Computed values

compound, functional, remark, result
amorphous FeSiPC (atomic ratio Fe:Si:P:C = 70:9:11:10), r²SCAN, a learned potential made the glass, density ρ 6.863 g/cm3; mean coordination number ⟨r⟩ 11.5; average distance between bonded atoms 2.500 Å; energy of formation 0.0149 eV atom⁻¹
"amorphous Ga–Zr–O (32.1 at.% Ga, 6.6 at.% Zr and 61.3 at.% O)", r2SCAN+rVV10, a learned potential made the glass, density ρ 5.261 g/cm3; Young's modulus 118 GPa; average cation coordination number 4.88; average distance between bonded atoms 1.943 Å; energy of formation -2.31 eV atom⁻¹
"amorphous Hf–Al–Nb–O (25.3 at.% Hf, 5.4 at.% Al, 3 at.% Nb and 66.3 at.% O)", r2SCAN+rVV10, a learned potential made the glass, density ρ 8.131 g/cm3; Young's modulus 136 GPa; average cation coordination number 6.03; average distance between bonded atoms 2.060 Å; energy of formation -3.56 eV atom⁻¹
"amorphous Si–Ti–Al–O (28.6 at.% Si, 3 at.% Ti, 2 at.% Al and 66.3 at.% O)", a learned potential, -, density ρ 2.238 g/cm3; atomic density (N) 65.27 atoms/nm³; average cation coordination number 4.024
amorphous GeSiSe (atomic ratio Ge:Si:Se = 25:9:66), r2SCAN+rVV10, a learned potential made the glass, density ρ 3.910 g/cm3; Young's modulus 13.3 GPa; mean coordination number ⟨r⟩ 2.67; average distance between bonded atoms 2.357 Å; energy of formation -0.256 eV atom⁻¹
amorphous Si62Na23La15 oxide, r2SCAN+rVV10, a learned potential made the glass, density ρ 3.053 g/cm3; Young's modulus 54.9 GPa; average cation coordination number 4.70; average distance between bonded atoms 2.016 Å; energy of formation -3.00 eV atom⁻¹
"amorphous Si–Al–Ba–Y–O (22.5 at.% Si, 7.6 at.% Al, 4 at.% Ba, 2.2 at.% Y and 63.7 at.% O)", r2SCAN+rVV10, a learned potential made the glass, density ρ 2.971 g/cm3; Young's modulus 69.2 GPa; average cation coordination number 4.59; average distance between bonded atoms 1.941 Å; energy of formation -3.13 eV atom⁻¹
amorphous Bi50Al28Hf22 oxide, r2SCAN+rVV10, a learned potential made the glass, density ρ 7.572 g/cm3; Young's modulus 79.2 GPa; average cation coordination number 5.16; average distance between bonded atoms 2.127 Å; energy of formation -2.42 eV atom⁻¹